* surface reaction CH3CH(CH3)CH(CH3)CH3_ads → CH3CH(CH3)C(CH3)CH3_ads + H_ads on RuAl(110), Al/Ru termination: harmonic transition-state theory on RPBE//rev-vdW-DF2 log10(k_rev/s⁻¹) at 300 °C, per site at unit coverages 8.7, log10 of the fraction of gas-phase collisions with the surface that lead to reaction at 300 °C -16.2
* HCOOH(a) → HCO(a) + OH(a) on Ru(0001) precovered with 2.0 × 10¹⁴ CH2CHCHCH2/cm², 1.02 nm² cell: harmonic transition-state theory on rev-vdW-DF2 (remark: this method missed its lab check on clean surfaces' barriers; an adsorbed state may be short-lived) log10(k_rev/s⁻¹) at 300 °C, per site at unit coverages 4.7
* reaction Ti(N(CH3)2)3(Cp)* → Ti(N(CH3)2)3* + (Cp)* on Si/Ti-terminated C54-TiSi2(131) (axes a < b < c): harmonic transition-state theory on optB88-vdW//rev-vdW-DF2 (remark: the same calculation in rev-vdW-DF2 missed its lab check on barriers) log10(k_rev/s⁻¹) at 300 °C, per site at unit coverages -11.9, log10 of the fraction of gas-phase collisions with the surface that lead to reaction at 300 °C 0.0
* elementary step Si3H8* → SiH3SiH2SiH2* + H* on tetragonal MoSi2(112) (Si termination) with C6H6 pre-adsorbed at 1.8 per nm², 1.65 nm² cell: harmonic transition-state theory on r2SCAN+rVV10//rev-vdW-DF2 (remark: the same calculation in rev-vdW-DF2 missed its lab check on clean surfaces' barriers; an adsorbed state may be short-lived) log10(k_rev/s⁻¹) at 300 °C, per site at unit coverages 0.2